Relaxed structures from a DFT study of interstitial O near the interface of SiO2 on the polar faces of GaN

They can include metastable forms and reference structures, such as a clean host or a free molecule. Learned potentials proposed many of the starting structures, and made any amorphous part.

A periodic cell (Ga79H6N75O74Si33, charge -1, net moment 1 μB), relaxed in r2SCAN:
267
Lattice="11.4786 0 0 -0.4415 11.4701 0 0.483 -0.349 25.1699" pbc="T T T"
N 2.286 8.866 0.43
N 8.448 7.223 0.499
N 4.581 11.128 0.591
N 9.365 4.201 0.69
N 6.236 4.9 0.735
N 3.208 5.752 0.709
N 0.102 6.497 0.707
N 5.399 8.027 0.678
N 1.874 0.48 0.842
N 0.996 3.489 0.84
N 10.697 9.582 0.816
N 7.709 10.367 0.822
N 10.3 1.207 0.896
N 7.182 1.942 0.884
N 4.095 2.744 0.957
Ga 10.24 7.754 1.25
Ga 4.059 9.364 1.214
Ga 3.707 0.902 1.341
Ga 8.001 5.453 1.264
Ga 1.864 7.078 1.262
Ga 7.186 8.564 1.32
Ga 1.014 10.108 1.319
Ga 6.746 0.129 1.374
Ga 8.96 2.45 1.43
Ga 2.748 4.017 1.437
Ga 11.106 4.758 1.358
Ga 4.983 6.22 1.369
Ga 0.55 1.725 1.494
Ga 5.866 3.205 1.519
Ga 9.439 10.906 1.484
N 8.043 5.516 3.248
N 1.881 7.064 3.238
N 10.234 7.795 3.232
N 4.075 9.335 3.21
N 6.736 0.14 3.329
N 3.668 0.911 3.317
N 11.13 4.744 3.309
N 4.969 6.274 3.307
N 7.173 8.555 3.267
N 1.008 10.088 3.274
N 0.568 1.701 3.408
N 8.934 2.46 3.376
N 5.854 3.212 3.428
N 2.751 3.999 3.366
N 9.4 10.865 3.402
Ga 0.103 6.542 3.902
Ga 8.491 7.282 3.936
Ga 5.398 8.067 3.923
Ga 2.333 8.829 3.929
Ga 10.724 9.559 3.942
Ga 1.9 0.4 3.954
Ga 10.271 1.192 4.012
Ga 7.174 1.919 4.006
Ga 4.07 2.699 4
Ga 0.982 3.498 3.998
Ga 9.36 4.262 3.963
Ga 6.299 5.017 3.981
Ga 3.198 5.793 3.954
Ga 7.616 10.334 3.964
Ga 4.529 11.098 3.955
N 1.887 0.406 5.897
N 10.269 1.186 5.947
N 7.158 1.932 5.936
N 4.067 2.713 5.944
N 0.98 3.486 5.924
N 9.358 4.268 5.908
N 6.287 5.022 5.923
N 3.208 5.787 5.897
N 0.109 6.542 5.864
N 8.489 7.298 5.892
N 5.409 8.065 5.889
N 2.337 8.834 5.884
N 10.73 9.576 5.887
N 7.612 10.341 5.91
N 4.531 11.105 5.914
Ga 8.924 2.473 6.534
Ga 11.134 4.762 6.546
Ga 1.874 7.05 6.529
Ga 10.257 7.806 6.542
Ga 1.009 10.102 6.55
Ga 9.391 10.844 6.527
Ga 6.739 0.146 6.575
Ga 3.641 0.912 6.555
Ga 0.578 1.689 6.553
Ga 5.847 3.236 6.563
Ga 2.738 4.012 6.556
Ga 8.038 5.53 6.595
Ga 4.966 6.289 6.583
Ga 7.171 8.566 6.573
Ga 4.096 9.326 6.574
N 6.749 0.156 8.528
N 3.641 0.921 8.5
N 0.59 1.677 8.495
N 8.906 2.474 8.451
N 5.841 3.248 8.505
N 2.714 4.024 8.485
N 11.133 4.749 8.482
N 8.021 5.53 8.547
N 4.968 6.285 8.543
N 1.878 7.049 8.46
N 10.246 7.822 8.482
N 7.174 8.577 8.53
N 4.109 9.328 8.539
N 1.024 10.118 8.5
N 9.402 10.844 8.459
Ga 10.251 1.194 9.011
Ga 7.159 1.966 9.146
Ga 4.046 2.748 9.068
Ga 9.364 4.238 9.131
Ga 0.107 6.549 9.104
Ga 2.31 8.808 9.137
Ga 10.742 9.595 9.141
Ga 4.533 11.142 9.138
Ga 1.9 0.414 9.213
Ga 0.967 3.469 9.168
Ga 3.186 5.787 9.193
Ga 8.496 7.308 9.208
Ga 5.44 8.043 9.219
Ga 7.661 10.356 9.177
Ga 6.261 5.006 9.257
N 10.213 1.216 10.884
N 3.997 2.782 10.949
N 9.349 4.214 11.045
N 0.101 6.562 10.995
N 7.124 1.97 11.094
N 0.914 3.419 11.137
N 3.179 5.782 11.111
N 2.337 8.801 11.069
N 10.819 9.628 11.081
N 7.729 10.381 11.127
N 4.527 11.156 11.123
N 8.478 7.302 11.155
N 5.448 8.063 11.229
N 1.938 0.434 11.251
N 6.227 4.981 11.274
Ga 4.083 9.345 11.495
Ga 6.792 0.172 11.719
Ga 3.742 1.068 11.736
Ga 0.432 1.586 11.671
Ga 8.923 2.441 11.686
Ga 5.722 3.142 11.737
Ga 11.11 4.79 11.65
Ga 10.291 7.808 11.734
Ga 9.543 10.928 11.663
Ga 2.69 4.003 11.785
Ga 8.057 5.484 11.773
Ga 1.828 7.016 11.829
Ga 7.251 8.626 11.903
Ga 1.075 10.065 11.881
Ga 4.885 6.275 11.955
O 11.012 0.334 13.153
O 4.876 2.063 13.212
H 2.681 3.918 13.307
H 1.723 7.001 13.342
O 11.102 5.251 13.394
O 10.294 8.547 13.391
O 6.673 -0.039 13.482
O 9.029 2.017 13.454
O 8.413 5.294 13.521
O 1.629 9.856 13.588
O 7.192 8.957 13.69
O 4.784 6.296 13.786
Si 9.883 0.901 14.246
Si 9.807 5.331 14.323
Si 7.059 10.402 14.401
O 8.534 11.091 14.694
Si 4.957 2.44 14.816
O 6.12 3.595 14.887
O 3.231 8.087 14.898
Si 2.443 9.502 14.911
O 3.6 10.647 14.979
Si 3.939 6.649 15.118
O 3.497 2.955 15.291
O 9.801 6.674 15.27
O 9.886 4.091 15.35
O 2.779 5.51 15.361
O 10.652 1.566 15.507
O 5.385 1.235 15.796
O 0.931 3.505 15.77
O 6.151 10.324 15.759
Si 2.461 4.027 15.93
O 7.48 5.735 16.033
Si 4.755 11.107 16.01
Si 10.876 3.073 16.082
Si 6.848 4.229 16.198
O 1.55 9.539 16.25
Si 8.664 6.828 16.396
O 4.827 6.748 16.519
O 8.303 8.413 16.606
O 7.87 3.149 16.832
O 10.537 9.871 16.885
O 5.658 4.406 17.296
O 2.685 4.059 17.512
Si 0.543 9.575 17.483
Si 9.057 9.567 17.475
O 4.22 10.784 17.505
O 10.376 3.094 17.647
O 8.13 10.883 17.711
Si 5.319 5.901 17.833
O 9.197 6.377 17.866
Si 8.816 3.077 18.153
O 0.572 8.162 18.306
O 0.999 10.777 18.499
O 6.658 6.387 18.664
Si 2.794 4.838 18.899
O 4.111 5.791 18.905
Si 4.868 -0.222 19.037
Si 8.009 0.198 19.034
O 8.53 1.718 18.966
Si 8.187 5.913 19.048
O 9.389 9.086 19
O 8.388 4.301 19.144
O 6.422 0.157 19.181
O 1.499 5.775 19.153
O 4.021 1.139 19.3
Si 1.02 7.257 19.577
Si 1.209 -0.169 20.021
O 2.92 3.64 19.961
O 3.997 10.012 20.019
O 1.662 1.367 20.275
Si 3.135 2.081 20.287
O 2.282 7.987 20.275
Si 9.466 10.02 20.329
O 8.629 6.587 20.448
O 8.142 10.933 20.369
O 10.691 11.075 20.376
O 11.267 7.042 20.633
Si 2.848 9.341 20.953
O 1.639 10.412 21.05
Si 9.813 7.306 21.285
O 9.592 8.901 21.472
O 3.949 2.188 21.677
O 5.343 0.034 22.325
O 3.236 8.934 22.485
Si 4.83 1.471 22.803
O 9.673 6.725 22.822
O 5.741 8.959 23.392
O 4.908 4.463 23.504
O 11.065 4.578 23.534
O 2.319 5.057 23.549
O 1.102 7.657 23.505
O 6.046 2.235 23.566
O 9.768 2.23 23.607
O 8.354 4.41 23.617
O 6.978 6.569 23.645
O 1.117 1.204 23.722
O 7.782 -0.243 23.785
O 4.281 6.909 23.788
O 8.339 8.643 23.793
Si 2.268 8.711 23.785
Ga 5.596 10.697 23.771
O 9.91 10.664 23.808
O 3.697 1.028 23.949
Ga 0.749 5.904 23.919
Si 8.534 7.058 23.925
O 1.619 10.21 23.868
Si 9.783 3.77 24.037
Ga 6.596 4.005 23.96
Ga 10.851 0.903 24.095
Si 3.77 5.387 24.084
Si 5.736 7.561 24.078
Si 8.444 10.175 24.221
Si 2.301 0.287 24.254
H 7.635 1.563 25.028
H 1.49 3.089 24.986
H 11.128 9.353 24.969
H 4.653 2.424 25.112

A periodic cell (Ga79H6N75O74Si33), relaxed in r2SCAN:
267
Lattice="11.4786 0 0 -0.4415 11.4701 0 0.483 -0.349 25.1699" pbc="T T T"
N 2.28 8.846 0.433
N 8.44 7.196 0.503
N 4.573 11.105 0.595
N 9.361 4.175 0.692
N 6.23 4.874 0.741
N 3.204 5.727 0.704
N 0.098 6.473 0.704
N 5.391 8.005 0.676
N 1.862 0.452 0.846
N 0.988 3.46 0.841
N 10.686 9.555 0.821
N 7.7 10.347 0.837
N 10.294 1.183 0.901
N 7.176 1.917 0.891
N 4.087 2.715 0.961
Ga 10.233 7.726 1.246
Ga 4.052 9.34 1.212
Ga 3.695 0.874 1.341
Ga 7.995 5.425 1.26
Ga 1.86 7.055 1.255
Ga 7.178 8.541 1.317
Ga 1.003 10.082 1.318
Ga 6.736 0.105 1.379
Ga 8.955 2.423 1.431
Ga 2.741 3.99 1.427
Ga 11.102 4.732 1.352
Ga 4.977 6.196 1.362
Ga 0.542 1.696 1.499
Ga 5.858 3.176 1.518
Ga 9.432 10.882 1.487
N 8.036 5.481 3.248
N 1.874 7.034 3.237
N 10.227 7.763 3.234
N 4.066 9.305 3.212
N 6.726 0.107 3.338
N 3.652 0.876 3.324
N 11.123 4.709 3.31
N 4.961 6.242 3.302
N 7.165 8.523 3.27
N 0.996 10.058 3.277
N 0.558 1.663 3.418
N 8.927 2.422 3.383
N 5.843 3.174 3.431
N 2.741 3.963 3.36
N 9.392 10.832 3.41
Ga 3.189 5.755 3.936
Ga 0.096 6.509 3.893
Ga 8.483 7.247 3.925
Ga 5.388 8.036 3.912
Ga 2.322 8.802 3.922
Ga 10.716 9.527 3.939
Ga 1.888 0.363 3.964
Ga 10.263 1.155 4.021
Ga 7.166 1.885 4.005
Ga 4.058 2.664 3.996
Ga 0.975 3.46 3.991
Ga 9.352 4.224 3.954
Ga 6.29 4.981 3.967
Ga 7.61 10.302 3.963
Ga 4.518 11.067 3.952
N 1.87 0.361 5.92
N 7.149 1.892 5.943
N 4.051 2.67 5.948
N 0.971 3.438 5.923
N 9.347 4.22 5.904
N 6.277 4.976 5.912
N 3.198 5.738 5.881
N 0.102 6.502 5.864
N 8.481 7.256 5.887
N 5.395 8.028 5.885
N 2.321 8.808 5.884
N 10.72 9.538 5.892
N 7.607 10.303 5.919
N 4.52 11.072 5.918
N 10.26 1.139 5.967
Ga 8.915 2.428 6.536
Ga 11.124 4.711 6.519
Ga 1.881 7.016 6.494
Ga 10.248 7.77 6.525
Ga 9.386 10.795 6.543
Ga 6.728 0.106 6.568
Ga 3.627 0.87 6.558
Ga 0.565 1.65 6.566
Ga 5.832 3.192 6.551
Ga 2.724 3.97 6.552
Ga 8.026 5.484 6.569
Ga 4.954 6.243 6.55
Ga 7.161 8.524 6.553
Ga 4.082 9.294 6.559
Ga 0.986 10.059 6.571
N 1.906 7.017 8.422
N 6.737 0.108 8.531
N 3.62 0.869 8.517
N 0.572 1.637 8.525
N 8.899 2.422 8.465
N 5.818 3.194 8.5
N 2.691 3.976 8.494
N 11.119 4.691 8.461
N 8.003 5.475 8.526
N 4.955 6.228 8.508
N 10.246 7.774 8.477
N 7.167 8.524 8.516
N 4.091 9.296 8.532
N 9.401 10.776 8.494
N 0.983 10.065 8.551
Ga 10.235 1.132 9.027
Ga 0.138 6.494 8.993
Ga 7.142 1.92 9.136
Ga 4.024 2.699 9.069
Ga 9.348 4.199 9.107
Ga 2.302 8.768 9.134
Ga 4.522 11.1 9.138
Ga 1.877 0.369 9.226
Ga 0.945 3.431 9.181
Ga 6.239 4.954 9.224
Ga 3.186 5.74 9.171
Ga 8.494 7.245 9.157
Ga 5.414 7.988 9.153
Ga 10.715 9.518 9.216
Ga 7.643 10.304 9.165
N 10.188 1.123 10.908
N 0.207 6.496 10.858
N 3.963 2.728 10.957
N 9.333 4.196 11.036
N 7.112 1.925 11.088
N 3.195 5.731 11.096
N 8.5 7.226 11.119
N 5.417 7.992 11.137
N 2.336 8.773 11.083
N 7.695 10.308 11.121
N 0.864 3.399 11.204
N 6.195 4.924 11.236
N 4.518 11.113 11.153
N 1.897 0.383 11.281
N 10.76 9.464 11.269
Ga 4.094 9.291 11.475
Ga 8.911 2.413 11.643
Ga 11.073 4.822 11.598
Ga 6.787 0.122 11.711
Ga 3.714 1.019 11.743
Ga 0.393 1.543 11.695
Ga 5.702 3.093 11.732
Ga 10.325 7.569 11.661
Ga 9.482 10.854 11.748
Ga 2.683 3.97 11.795
Ga 7.996 5.425 11.754
Ga 1.868 6.972 11.784
Ga 7.199 8.529 11.751
Ga 4.891 6.232 11.934
Ga 1.074 10.012 11.92
O 10.606 6.048 13.044
O 10.903 0.318 13.229
O 4.876 2.084 13.234
H 2.667 3.945 13.321
H 1.677 6.945 13.3
O 9.124 2.245 13.43
O 6.796 0.029 13.489
O 8.162 5.326 13.544
O 6.97 8.529 13.577
O 1.536 9.84 13.658
O 4.843 6.392 13.757
O 8.05 9.453 14
Si 9.562 5.654 14.244
Si 9.934 1.159 14.293
Si 7.203 10.753 14.609
Si 4.949 2.513 14.824
O 6.085 3.689 14.887
O 3.291 8.186 14.852
Si 2.441 9.559 14.946
O 3.564 10.743 15.011
O 8.934 0.151 15.07
O 10.087 4.4 15.09
Si 4.036 6.771 15.105
O 9.578 6.963 15.208
O 3.5 3.036 15.312
O 10.854 1.884 15.395
O 2.898 5.632 15.369
O 5.39 1.315 15.808
O 1.002 3.824 15.759
O 6.144 10.435 15.789
Si 10.955 3.388 15.987
Si 2.555 4.177 15.966
O 7.433 5.856 16.042
Si 4.728 11.195 16.045
Si 6.816 4.342 16.183
O 1.573 9.557 16.301
Si 8.551 6.994 16.446
O 4.895 6.887 16.52
O 7.914 3.298 16.743
O 8.19 8.549 16.758
O 10.534 9.871 16.88
O 5.656 4.513 17.309
O 10.377 3.385 17.516
O 2.751 4.173 17.547
Si 0.538 9.599 17.518
O 4.24 10.868 17.545
Si 9.07 9.662 17.556
Si 5.341 6.022 17.845
O 9.2 6.477 17.843
O 8.174 10.991 17.759
Si 8.845 3.23 18.08
O 0.57 8.176 18.313
O 0.956 10.805 18.541
O 6.682 6.502 18.667
O 8.614 1.853 18.88
Si 2.847 4.934 18.948
O 4.136 5.927 18.917
Si 8.205 6.017 19.049
Si 4.93 -0.143 19.08
Si 8.069 0.343 19.057
O 8.384 4.405 19.109
O 9.455 9.219 19.071
O 6.478 0.285 19.194
O 1.537 5.839 19.238
O 4.064 1.203 19.342
Si 1.038 7.329 19.617
O 3.015 3.723 19.987
O 4.087 10.064 20.04
Si 1.25 -0.084 20.058
O 1.677 1.472 20.23
Si 3.165 2.153 20.308
O 2.288 8.112 20.272
O 8.655 6.68 20.443
Si 9.503 10.137 20.414
O 8.214 11.107 20.403
O 10.761 11.144 20.514
O 11.281 7.143 20.67
Si 2.91 9.43 20.971
O 1.761 10.565 21.07
Si 9.821 7.39 21.314
O 9.566 8.979 21.527
O 3.928 2.211 21.727
O 5.354 0.043 22.321
O 3.255 8.972 22.501
Si 4.82 1.464 22.824
O 9.674 6.748 22.825
O 5.737 8.945 23.39
O 4.918 4.469 23.489
O 11.055 4.568 23.532
O 2.319 5.023 23.545
O 1.13 7.624 23.485
O 6.029 2.224 23.602
O 9.761 2.213 23.607
O 8.354 4.405 23.621
O 6.968 6.55 23.642
O 1.11 1.183 23.724
O 7.774 -0.259 23.797
O 4.264 6.902 23.787
O 8.315 8.624 23.82
Si 2.274 8.696 23.783
O 9.899 10.645 23.823
Ga 5.587 10.682 23.768
Ga 0.753 5.88 23.912
Si 8.524 7.038 23.93
O 1.584 10.178 23.878
O 3.693 0.979 23.959
Si 9.779 3.753 24.036
Ga 6.595 3.996 23.964
Ga 10.844 0.885 24.097
Si 3.767 5.371 24.075
Si 5.727 7.545 24.073
Si 8.432 10.158 24.236
Si 2.287 0.255 24.256
H 7.628 1.536 25.035
H 1.48 3.052 24.987
H 11.118 9.331 24.974
H 4.66 2.393 25.117

A periodic cell (Ga79H6N75O74Si33), relaxed in r2SCAN:
267
Lattice="11.4786 0 0 -0.4415 11.4701 0 0.483 -0.349 25.1699" pbc="T T T"
N 2.291 8.847 0.434
N 8.45 7.197 0.508
N 4.584 11.11 0.59
N 9.374 4.178 0.688
N 6.242 4.879 0.74
N 3.216 5.731 0.704
N 0.111 6.475 0.705
N 5.402 8.012 0.674
N 1.873 0.454 0.848
N 1.004 3.464 0.84
N 10.698 9.557 0.819
N 7.711 10.356 0.838
N 10.308 1.187 0.895
N 7.187 1.923 0.887
N 4.098 2.721 0.962
Ga 10.245 7.728 1.245
Ga 4.064 9.347 1.209
Ga 3.707 0.879 1.337
Ga 8.008 5.426 1.262
Ga 1.873 7.057 1.257
Ga 7.189 8.548 1.316
Ga 1.016 10.084 1.318
Ga 6.745 0.112 1.376
Ga 8.968 2.426 1.425
Ga 2.754 3.995 1.431
Ga 11.116 4.733 1.351
Ga 4.99 6.202 1.361
Ga 0.555 1.701 1.497
Ga 5.87 3.182 1.516
Ga 9.446 10.887 1.483
N 8.052 5.483 3.248
N 1.892 7.038 3.238
N 10.245 7.765 3.232
N 4.081 9.31 3.208
N 6.74 0.114 3.335
N 3.667 0.883 3.321
N 11.14 4.713 3.308
N 4.977 6.249 3.301
N 7.181 8.528 3.267
N 1.015 10.062 3.275
N 0.575 1.67 3.415
N 8.943 2.427 3.375
N 5.858 3.182 3.428
N 2.758 3.97 3.363
N 9.41 10.839 3.405
Ga 3.208 5.762 3.941
Ga 0.114 6.511 3.891
Ga 8.5 7.25 3.921
Ga 5.403 8.042 3.909
Ga 2.34 8.806 3.923
Ga 10.735 9.531 3.932
Ga 4.532 11.072 3.948
Ga 1.903 0.369 3.961
Ga 10.28 1.163 4.015
Ga 7.183 1.894 3.999
Ga 4.074 2.67 3.995
Ga 0.992 3.466 3.994
Ga 9.37 4.227 3.952
Ga 6.304 4.987 3.967
Ga 7.627 10.309 3.955
N 1.887 0.367 5.917
N 7.169 1.904 5.934
N 4.07 2.677 5.947
N 0.993 3.447 5.926
N 9.371 4.221 5.9
N 6.292 4.984 5.912
N 3.223 5.747 5.888
N 0.127 6.503 5.861
N 8.503 7.257 5.882
N 5.415 8.035 5.88
N 2.345 8.812 5.886
N 10.746 9.543 5.88
N 7.629 10.312 5.909
N 4.534 11.075 5.912
N 10.281 1.151 5.959
Ga 6.744 0.117 6.546
Ga 8.934 2.432 6.536
Ga 11.143 4.717 6.525
Ga 1.902 7.022 6.5
Ga 10.275 7.775 6.509
Ga 7.182 8.53 6.539
Ga 9.415 10.804 6.524
Ga 3.644 0.877 6.553
Ga 0.586 1.657 6.565
Ga 5.851 3.199 6.55
Ga 2.745 3.979 6.554
Ga 8.047 5.481 6.561
Ga 4.979 6.256 6.559
Ga 4.106 9.296 6.563
Ga 1.01 10.064 6.569
N 1.93 7.026 8.429
N 6.748 0.124 8.497
N 3.637 0.88 8.509
N 0.597 1.649 8.525
N 8.917 2.423 8.467
N 5.838 3.202 8.501
N 2.715 3.991 8.498
N 11.137 4.697 8.47
N 8.027 5.461 8.513
N 4.988 6.252 8.526
N 10.28 7.779 8.453
N 7.198 8.532 8.499
N 4.126 9.295 8.543
N 1.013 10.069 8.548
N 9.441 10.789 8.467
Ga 10.261 1.139 9.026
Ga 0.159 6.503 9.003
Ga 7.157 1.92 9.132
Ga 4.044 2.707 9.067
Ga 9.37 4.194 9.122
Ga 8.53 7.237 9.108
Ga 2.333 8.775 9.143
Ga 7.671 10.333 9.103
Ga 4.542 11.111 9.124
Ga 1.898 0.373 9.221
Ga 0.97 3.442 9.184
Ga 6.263 4.96 9.225
Ga 3.214 5.755 9.176
Ga 5.464 8.007 9.181
Ga 10.74 9.52 9.203
N 10.219 1.134 10.908
N 0.225 6.509 10.87
N 3.98 2.738 10.956
N 8.539 7.194 11.036
N 7.721 10.365 11.025
N 7.117 1.917 11.09
N 9.355 4.176 11.066
N 3.232 5.755 11.1
N 2.382 8.782 11.095
N 4.532 11.133 11.118
N 0.892 3.414 11.211
N 6.213 4.929 11.24
N 5.508 8.034 11.227
N 10.783 9.463 11.239
N 1.916 0.385 11.283
Ga 4.139 9.319 11.492
Ga 11.096 4.835 11.606
Ga 6.803 0.112 11.702
Ga 3.732 1.024 11.73
Ga 0.42 1.551 11.689
Ga 8.919 2.387 11.657
Ga 5.719 3.096 11.727
Ga 8.018 5.433 11.736
Ga 10.325 7.579 11.683
Ga 7.339 8.574 11.682
Ga 9.502 10.844 11.73
Ga 2.712 3.989 11.791
Ga 1.892 6.983 11.789
Ga 1.087 10.01 11.916
Ga 4.924 6.245 11.96
O 10.607 6.062 13.054
O 10.902 0.292 13.221
O 4.902 2.052 13.23
O 8.328 8.861 13.24
H 2.721 3.965 13.316
H 1.692 6.936 13.301
O 8.918 2.018 13.435
O 6.246 11.077 13.418
O 8.141 5.41 13.537
O 1.487 9.806 13.667
O 4.807 6.394 13.784
Si 9.558 5.65 14.244
Si 9.822 0.987 14.278
O 7.402 8.853 14.382
Si 7.068 10.464 14.641
Si 4.925 2.507 14.815
O 8.898 -0.201 14.9
O 6.05 3.694 14.878
O 3.236 8.164 14.889
O 10.055 4.306 14.978
Si 2.397 9.548 14.955
O 3.517 10.738 15.002
Si 3.963 6.736 15.121
O 3.469 3.012 15.302
O 9.613 6.887 15.293
O 10.633 1.767 15.436
O 2.818 5.587 15.357
O 0.943 3.659 15.692
O 5.365 1.309 15.797
Si 10.867 3.295 15.937
Si 2.472 4.12 15.942
O 6.053 10.424 15.896
O 7.396 5.85 16.058
Si 4.645 11.206 16.07
Si 6.773 4.337 16.184
O 1.554 9.581 16.322
O 4.828 6.845 16.532
Si 8.539 6.957 16.488
O 7.868 3.29 16.739
O 8.194 8.505 16.84
O 10.521 9.86 16.869
O 5.607 4.483 17.307
O 10.323 3.388 17.479
O 2.628 4.15 17.53
Si 0.514 9.6 17.532
Si 9.073 9.652 17.572
O 4.106 10.909 17.557
O 8.174 10.982 17.742
Si 5.286 5.985 17.854
O 9.161 6.419 17.887
Si 8.802 3.217 18.074
O 0.556 8.168 18.309
O 0.896 10.802 18.574
O 6.624 6.457 18.689
O 8.578 1.832 18.861
Si 2.77 4.905 18.934
O 4.068 5.884 18.907
Si 8.038 0.322 19.033
Si 4.883 -0.149 19.088
O 6.445 0.241 19.141
O 8.332 4.364 19.132
Si 8.15 5.978 19.081
O 9.485 9.24 19.087
O 1.475 5.821 19.245
O 4.053 1.207 19.393
Si 1.001 7.321 19.619
O 2.958 3.705 19.979
O 4.055 10.05 20.04
Si 1.213 -0.096 20.096
O 1.654 1.453 20.274
Si 3.134 2.149 20.342
O 2.26 8.086 20.279
Si 9.475 10.145 20.437
O 8.175 11.099 20.389
O 8.604 6.659 20.466
O 10.728 11.153 20.581
O 11.236 7.157 20.664
Si 2.885 9.407 20.973
O 1.731 10.534 21.085
Si 9.778 7.387 21.316
O 9.501 8.972 21.536
O 3.905 2.236 21.756
O 5.357 0.059 22.31
O 3.254 8.959 22.497
Si 4.82 1.476 22.828
O 9.667 6.748 22.829
O 5.737 8.95 23.384
O 4.929 4.477 23.487
O 11.063 4.573 23.526
O 2.329 5.025 23.547
O 1.132 7.626 23.49
O 6.034 2.232 23.602
O 9.775 2.216 23.603
O 8.363 4.405 23.62
O 6.971 6.551 23.645
O 1.123 1.18 23.719
O 7.781 -0.258 23.79
O 4.269 6.907 23.79
O 8.312 8.623 23.838
Si 2.281 8.692 23.788
O 9.905 10.645 23.82
Ga 5.592 10.691 23.755
Ga 0.763 5.88 23.914
Si 8.525 7.038 23.939
O 1.597 10.177 23.882
O 3.708 0.974 23.968
Si 9.79 3.755 24.033
Ga 6.604 4.004 23.965
Ga 10.856 0.885 24.091
Si 3.776 5.375 24.076
Si 5.732 7.553 24.072
Si 8.438 10.161 24.238
Si 2.298 0.254 24.259
H 7.638 1.543 25.031
H 1.499 3.058 24.986
H 11.132 9.331 24.973
H 4.671 2.401 25.118
